compound; space group; system; functional; remark; result
Cd₂NF; I4̄2d, no. 122; -; HSE06+D3; -; formation energy -0.4 eV atom⁻¹
SnIrTe; P21/c; (001) surface; r2SCAN; -; r2SCAN E_ads(CH₄, molecular) -0.08 eV
CaPdGe3; Pm-3n; (111) surface; r2SCAN; -; E_surf 0.7 J/m2
Ti4IrB3C2; P-3m1; -; r2SCAN; -; total magnetic moment per atom 0.0 μB/atom
TaGaSb; P4/nmm; -; PBEsol; -; formation energy -0.2 eV atom⁻¹
AcB₆; Pm3̄m, no. 221; H interstitial defect (Hᵢ); revTPSS; -; change in total magnetization of the cell upon insertion of one H atom 0.00 Bohr magnetons
Cd4Nb2O9; P-3c1; -; r2SCAN; -; "D_calc 6.64 g/cm^3; E_hull (compound itself excluded from the hull) -4 meV per atom; cohesion energy 4.92 eV atom⁻¹"
AuBaC₄; Pmma, no. 51; no spin; r²SCAN+rVV10; -; formation energy -0.3 eV atom⁻¹
CrAlO₃(112̄3); R3c, no. 161; -; r2SCAN; may be polar; E_surf 2.1 J/m2
Sn₂RaO₅; C2/c, no. 15; -; HSE06; -; calculated band gap 4.0 eV
Ga2GeSe2; P3m1; (01-18) surface; r²SCAN+rVV10; may be polar; E_surf 0.7 J/m2
CuAg5; P4/mmm; -; r2SCAN; -; bulk elastic modulus 110 GPa